DFT results

With r2SCAN + SOC, we obtain for negative charge carriers (e⁻) in LaCuSnSe₃ (#11) (remark: The undoped crystal's own electrons and holes change the coefficient by 10 μV/K or more up to 10¹⁸ per cm³ at 900 K, and the second set's often at heavier doping and lower temperature too. Those values hang on the gap, and on giving electrons and holes the same relaxation time. r2SCAN usually makes a gap too narrow) a highest power factor normalised by the relaxation time at 300 K of 4.8 ×10¹⁰ W/(m K² s), a highest power factor normalised by the relaxation time at 600 K of 11 ×10¹⁰ W/(m K² s) and a highest power factor normalised by the relaxation time at 900 K of 17 ×10¹⁰ W/(m K² s). Calculations on negative charge carriers (e⁻) in defect chalcopyrite ZnGa₂Te₄ with HSE06 + SOC yield a highest power factor normalised by the relaxation time at 300 K of 10 ×10¹⁰ W/(m K² s), a highest power factor normalised by the relaxation time at 600 K of 35 ×10¹⁰ W/(m K² s) and a highest power factor normalised by the relaxation time at 900 K of 64 ×10¹⁰ W/(m K² s).